Calculated properties

NbNi<sub>2</sub>Si<sub>4</sub>Ti (space group P4mm), Ge<sub>Si</sub> (site 2 of 3), substitution level 1/16 by r2SCAN → electronic DOS in a window of about ±0.4 eV centered on the Fermi energy 0.630 states/eV per atom
Rh6BSn4 (space group P63/mmc), P substituting for B, 1 in 4 by HSE06 → electronic DOS in a window of about ±0.4 eV centered on the Fermi energy 0.190 states/eV per atom
tungsten diphosphide (space group Cmc2<sub>1</sub>), Au<sub>W</sub>, doped with 8.33% gold by HSE06 (remark: doubtful: the average over energy may be far from the value at the Fermi level itself, and can even change the other way) → electronic DOS in a window of about ±0.4 eV centered on the Fermi energy 0.129 states/eV per atom
BaIn<sub>3</sub>Zn (space group I4mm), In<sub>Ba</sub><sup>0</sup>, calculated in a cell of 25 atoms by HSE06 → electronic DOS in a window of about ±0.4 eV centered on the Fermi energy 0.342 states/eV per atom
Ga<sub>3</sub>La<sub>2</sub>Pt<sub>4</sub>Y (space group C222) by BEEF-vdW → electronic DOS in a window of about ±0.4 eV centered on the Fermi energy 0.669 states/eV per atom
C<sub>3</sub>Ge<sub>7</sub>Si<sub>4</sub> (space group R3m), V<sub>Ge</sub><sup>0</sup> (site 2 of 7), calculated in a cell of 42 atoms by r²SCAN+SOC → electronic DOS in a window of about ±0.4 eV centered on the Fermi energy 0.121 states/eV per atom
Fe<sub>4</sub>GaGe<sub>3</sub> (space group R3), B<sub>i</sub><sup>0</sup>, calculated in a cell of 32 atoms by r2SCAN → electronic DOS in a window of about ±0.4 eV centered on the Fermi energy 0.547 states/eV per atom, electron spin polarization in an energy window around E<sub>F</sub> -35.84 %, net μ<sub>spin</sub> per cell 30.31 Bohr magnetons, maximum site-projected spin moment 2.333 Bohr magnetons
GeMnTa (space group P-62m), W<sub>Ta</sub>, substitution level 1/9 by PBEsol (remark: doubtful) → electronic DOS in a window of about ±0.4 eV centered on the Fermi energy 0.601 states/eV per atom, electron spin polarization in an energy window around E<sub>F</sub> 1.70 %, net μ<sub>spin</sub> per cell 3.127 Bohr magnetons, maximum site-projected spin moment 1.859 Bohr magnetons
TiRh3 (space group Pm-3m), W substituting for Ti, 1 in 8 by MS0 → electronic DOS in a window of about ±0.4 eV centered on the Fermi energy 0.644 states/eV per atom
Al<sub>7</sub>CoPd<sub>4</sub> (space group Fd-3m), long dopant–dopant distance by HSEsol → electronic DOS in a window of about ±0.4 eV centered on the Fermi energy 0.290 states/eV per atom, electron spin polarization in an energy window around E<sub>F</sub> 5.18 %, net μ<sub>spin</sub> per cell 4.043 Bohr magnetons, maximum site-projected spin moment 2.102 Bohr magnetons
MgTi2Ir2Co2Al (space group P-4m2), neutral Co-on-Mg antisite, 32-atom cell by PBEsol → electronic DOS in a window of about ±0.4 eV centered on the Fermi energy 0.556 states/eV per atom, electron spin polarization in an energy window around E<sub>F</sub> 12.07 %, net μ<sub>spin</sub> per cell 6.943 Bohr magnetons, maximum site-projected spin moment 1.706 Bohr magnetons
Ti5VC3 (space group Cmmm) by rev-vdW-DF2 → electronic DOS in a window of about ±0.4 eV centered on the Fermi energy 0.669 states/eV per atom
AgAu<sub>4</sub>Ga<sub>2</sub>La (space group R-3m), Li<sub>Ag</sub>, substitution level 1/4 by TM (remark: doubtful) → electronic DOS in a window of about ±0.4 eV centered on the Fermi energy 0.368 states/eV per atom
Mo3ReS4Se4 (space group #44), W_Mo (next to 4 S and 2 Se), 1 in 6 by rVV10 (remark: doubtful: the average over energy may be far from the value at the Fermi level itself, and can even change the other way) → electronic DOS in a window of about ±0.4 eV centered on the Fermi energy 0.257 states/eV per atom
Ti4Cu2O (space group Fd-3m), Ta substituting for Cu, 1 in 8 by HSE06 → electronic DOS in a window of about ±0.4 eV centered on the Fermi energy 0.355 states/eV per atom, electron spin polarization in an energy window around E<sub>F</sub> -1.98 %, net μ<sub>spin</sub> per cell 7.209 Bohr magnetons, maximum site-projected spin moment 0.567 Bohr magnetons
CoGa<sub>8</sub>Mg<sub>4</sub>Pd<sub>15</sub>Sc<sub>4</sub> (space group Imm2) by PBEsol → electronic DOS in a window of about ±0.4 eV centered on the Fermi energy 0.496 states/eV per atom, electron spin polarization in an energy window around E<sub>F</sub> -1.63 %, maximum site-projected spin moment 0.412 Bohr magnetons
Pt2Pd7 (space group P-31m), neutral Pt vacancy, 27-atom cell by r2SCAN → electronic DOS in a window of about ±0.4 eV centered on the Fermi energy 1.585 states/eV per atom
triiron silicide (space group Fm-3m), Cu<sub>Si</sub>, substitution level 1/8 by LDA → electronic DOS in a window of about ±0.4 eV centered on the Fermi energy 1.098 states/eV per atom, electron spin polarization in an energy window around E<sub>F</sub> 20.32 %, net μ<sub>spin</sub> per cell 35.01 Bohr magnetons, maximum site-projected spin moment 2.340 Bohr magnetons
InSc<sub>4</sub>Se<sub>6</sub> (space group P2<sub>1</sub>/m), Pb<sub>In</sub>, substitution level 1/4 by r2SCAN → electronic DOS in a window of about ±0.4 eV centered on the Fermi energy 0.327 states/eV per atom
Ag<sub>2</sub>PdSc<sub>3</sub> (space group P4/mmm), Pd<sub>Sc</sub><sup>0</sup> (14-fold site), calculated in a cell of 24 atoms by r2SCAN → electronic DOS in a window of about ±0.4 eV centered on the Fermi energy 0.756 states/eV per atom
InLuPd<sub>6</sub>Sc<sub>3</sub>Y (space group Imm2) by vdW-DF-cx → electronic DOS in a window of about ±0.4 eV centered on the Fermi energy 0.604 states/eV per atom
AuCaSi<sub>3</sub>Sr (space group Fmmm), As<sub>Si</sub> (site 1 of 2), substitution level 1/12 by r2SCAN → electronic DOS in a window of about ±0.4 eV centered on the Fermi energy 0.222 states/eV per atom
AgCuSb (space group P4/nmm), As<sub>Sb</sub>, substitution level 1/8 by PBEsol → electronic DOS in a window of about ±0.4 eV centered on the Fermi energy 0.306 states/eV per atom
L12 Au<sub>3</sub>Cu by LDA → electronic DOS in a window of about ±0.4 eV centered on the Fermi energy 0.298 states/eV per atom